Calculations on the N(O)–Y(Hf) center in monoclinic hafnium oxide [P21/c] (charge -1, spin 1/2, on the O site with 4 Hf at a mean 2.20 Å, about C1 symmetry, nucleus: O with 3 Hf at 2.13 to 2.19 Å and 1 Y at 2.24 Å, 2.73 Å from the atom with the most spin) with DD-PBE0 on HSE06 geometries (remark: this charge is never the stable one) yield a Fermi contact hyperfine coupling a_iso of ¹⁷O of -6.60 MHz, an anisotropic part b of the ¹⁷O hyperfine interaction (A∥ = a_iso + 2b) of -3.96 MHz, a nuclear quadrupole coupling constant of ¹⁷O of 1.43 MHz and a Voronoi spin population of the atom of 0.021 electrons. Calculations on Au on Zr's site in monoclinic ZrO2 [P21/c] (charge +2, spin 1/2, about C1 symmetry, nucleus: O with 1 Au at 2.01 Å and 2 Zr at 2.18 to 2.26 Å, 2.64 Å from the atom with the most spin) with HSE06 yield a Fermi contact hyperfine coupling a_iso of ¹⁷O of -6.06 MHz, an anisotropic part b of the ¹⁷O hyperfine interaction (A∥ = a_iso + 2b) of -6.62 MHz, a nuclear quadrupole coupling constant of ¹⁷O of -11.1 MHz, an EFG asymmetry parameter η of 0.36, a Voronoi spin population of the atom of 0.037 electrons and a s contribution to the site's PAW-sphere spin magnetisation of 0.001 electrons. With PBEsol on HSE06 geometries, we obtain for the Hf(Al)–H(i) center in alpha-alumina (charge +1, spin 1/2, about C1 symmetry, nucleus: O with 3 Al at 1.85 to 2.00 Å and 1 Hf at 1.99 Å, 2.33 Å from the atom with the most spin) (remark: this charge is never the stable one) a Fermi contact hyperfine coupling a_iso of ¹⁷O of -1.64 MHz, an anisotropic part b of the ¹⁷O hyperfine interaction (A∥ = a_iso + 2b) of -4.20 MHz, a nuclear quadrupole coupling constant of ¹⁷O of 2.34 MHz and a Voronoi spin population of the atom of 0.024 electrons. With PBEsol on HSE06 geometries, we obtain for the F(O)–Sc(Hf) center in ordered Hf0.5Zr0.5O2 [Pc] (polar orthorhombic phase, Hf and Zr in alternate (001) planes, charge +1, spin 1/2, on the O site with 2 Hf and 1 Zr at a mean 2.11 Å, about C1 symmetry, nucleus: O with 1 Hf at 2.02 Å, 1 Zr at 2.13 Å and 1 Sc at 2.14 Å, 2.78 Å from the atom with the most spin) (remark: a lower, rearranged state exists) a Fermi contact hyperfine coupling a_iso of ¹⁷O of -3.38 MHz, an anisotropic part b of the ¹⁷O hyperfine interaction (A∥ = a_iso + 2b) of -5.17 MHz, a nuclear quadrupole coupling constant of ¹⁷O of 1.49 MHz and a Voronoi spin population of the atom of 0.032 electrons. With PBEsol on HSE06 geometries, we obtain for Si on Hf's site next to Si on Hf's site in HfSiO4 [I41/amd] (charge -1, spin 1/2, about C1 symmetry, nucleus: O with 2 Si at 1.66 to 1.68 Å and 1 Hf at 2.51 Å, 2.9 Å from the atom with the most spin) (remark: this charge is never the stable one) a Fermi contact hyperfine coupling a_iso of ¹⁷O of -43.8 MHz, an anisotropic part b of the ¹⁷O hyperfine interaction (A∥ = a_iso + 2b) of -5.28 MHz, a nuclear quadrupole coupling constant of ¹⁷O of -4.33 MHz and a Voronoi spin population of the atom of 0.051 electrons.